{"compound": "bare TiN(100)", "system": "(1,3-cyclohexadiene)(p-cymene)ruthenium adsorbed on a full inhibitor layer of butanethiol (bound by BuSH → C4H9S* + ½ H2; 5.6 per nm²), 1.78 nm² cell", "method": "r2SCAN+rVV10", "remark": "its electronic state is in doubt; the reference layer relaxed to a lower form", "shortest distance from the molecule's H to an inhibitor's C [Å]": 2.68, "height of the precursor's Ru relative to the undisturbed layer's topmost non-H atom [Å]": 4.1, "net Bader charge on the adsorbed molecule [e]": 0.00}